Simulation summary

crystal	symmetry	case	functional	result	measured
tetragonal Zr₂HfN₃	I4/mmm, No. 139	(001) surface, 20.6 Å film	DFT (PBE)	nearest-neighbor distance averaged over all atoms 2.255 Å; film thickness (nucleus to nucleus) 18.41 Å; shortest interatomic distance d_min 2.188 Å	-
L12 Pt₃Pr	-	-	DFT (PBEsol)	cell length a 4.102 Å; calculated density 17.47 g/cm³; nearest-neighbor distance averaged over all atoms 2.901 Å; shortest interatomic distance d_min 2.901 Å	a = 4.066 Å (ordered Cu3Au type)